Calculated properties

r2SCAN+rVV10 predicts that La5RhS4 (I4/mmm) has an average Bader volume of La of 22.4 Å³, an average Bader volume of Rh of 30.4 Å³ and an average Bader volume of S of 28.0 Å³.